Calculated properties

amorphous Si3N4 with 4.3 NH2 and 4.3 NH per nm², reaction [C2H3O2]* + Mo(CO)6 → [C2H3O2]Mo(CO)5* + CO at a full inhibitor layer of acetic acid (bound by AcOH + NH2* → C2H3O2* + NH3; 4.3 per nm²), less one molecule per cell,, 1.16 nm² cell, gas at 10 Pa by transition-state theory on ωB97M-V//r²SCAN+rVV10 (remark: not checked against measurements; its edge-sharing tetrahedra may be unusually reactive; one patch of a glass that a learned potential made; the slab has a lower form; with estimated vibrations) => base-10 logarithm of the per-site net rate in s⁻¹ at 150 °C, assuming no competing reactions -7.1, base-10 logarithm of the per-site net rate in s⁻¹ at 250 °C, assuming no competing reactions -5.7, base-10 logarithm of the per-site net rate in s⁻¹ at 350 °C, assuming no competing reactions -4.7